Simulation summary

Within DFT-PBEsol, Co on Zr's site in Al3Zr [I4/mmm] (D023 structure) (remark: not checked against measurements; it's magnetic in only some functionals) is found to have a formation energy relative to that of Co's most stable site (extreme Al-rich limit, where a native defect costs no energy) of 0.00 eV, a formation energy relative to that of Co's most stable site (extreme Zr-rich limit, where a native defect costs no energy) of 2.44 eV and a formation energy relative to that of Co's most stable site (chemical potentials midway between their two extremes) of 0.70 eV. F on O's site next to interstitial H in MgO [Fm-3m] (in its lowest form at each charge) was studied in DFT-r2SCAN (remark: the pair may not be bound; not checked against measurements), where its relaxation volume (charge +2, Fermi level at the valence band top) equals 8.5 Å³, its relaxation volume (charge +2, Fermi level at the conduction band bottom) equals 28.1 Å³, its slope of the formation energy with tensile biaxial strain in the (001) plane (charge +2, Fermi level at the valence band top, minimum over orientations) equals -126 meV/%, its slope of the formation energy with tensile biaxial strain in the (001) plane (charge +2, Fermi level at the valence band top, maximum over orientations) equals -121 meV/%, its slope of the formation energy with tensile strain under uniaxial stress along [110] (charge +2, Fermi level at the valence band top, minimum over orientations) equals -79 meV/% and its slope of the formation energy with tensile strain under uniaxial stress along [110] (charge +2, Fermi level at the valence band top, maximum over orientations) equals -39 meV/%. Within HISS, oxygen vacancy, amorphous InGaZnO4, 3 K/ps cooling (168-atom sample no. 8) (remark: a learned potential made the glass; not checked against measurements; corrected for the glass's own relaxation) is found to have a transition level below conduction band (+2/0, between each charge's most stable site) of 0.08 eV. An O atom (bonded to 2 In and 1 Ga; 2.80 Å from the defect) at an O vacancy holding one H (charge -1; as H on metal; the missing O was bonded to 4 In; nearest metals In at 2.0 Å, In at 2.1 Å, In at 2.2 Å, In at 2.8 Å and Ga at 3.3 Å) in amorphous indium gallium oxide with an atomic In:Ga ratio of 1:2 was studied in HSE06 on r2SCAN geometries (remark: such values missed their lab check; a learned potential made the glass; metals trap two of the electrons, and in HSE06 such forms are almost never as stable as charge +1), where its quadrupole coupling C_Q of ¹⁷O equals 5.79 MHz. A surface O atom (bonded to H and 2 Zr; 0.1 Å above the adsorbate-free surface's top heavy atom) beside reacted HCOOH (split into CHO2 (on Zr) and H (on O)) on clean (-111) face of ZrO2 in the monoclinic phase (coverage 0.75 per nm²) was studied in r2SCAN on r2SCAN+rVV10 geometries (remark: other products may be lower), where its Bader charge of O (ground state) equals -1.31 e and its Bader charge of O (with the core hole, counting its charge) equals -0.82 e. An O atom (bonded to 2 Ga and 1 Zn; 3.44 Å from the defect) at interstitial H (charge -1; as H on metal; nearest metals Zn at 1.6 Å, Ga at 2.2 Å, Ga at 2.4 Å, Ga at 2.9 Å and Ga at 3.0 Å) in amorphous gallium zinc oxide with an atomic Ga:Zn ratio of 1:1 was studied in DFT-r2SCAN (remark: such values missed their lab check; a learned potential made the glass; usually not the lowest form at this charge), where its quadrupole coupling C_Q of ¹⁷O equals 4.79 MHz and its field-gradient asymmetry η equals 0.55. anatase-phase TiO2 with 1 Ti replaced by In and 1 O replaced by F in a cell of 8 formula units (lowest arrangement found, stress-free) was studied in r2SCAN+rVV10 (remark: this method missed its lab check; these methods wrongly put other TiO2 phases below rutile), where its energy relative to the rutile phase equals 37.3 meV per formula unit. Within ωB97M-V//ωB97X-D3(BJ), the gas-phase ligand-exchange reaction MoO2Cl2 + SiH2I2 → MoO2ClI + SiH2ClI is found to have a Eckart tunneling factor at the highest transition state (100 °C) of 1, a Eckart tunneling factor at the highest transition state (200 °C) of 1, a Eckart tunneling factor at the highest transition state (300 °C) of 1 and a Eckart tunneling factor at the highest transition state (400 °C) of 1.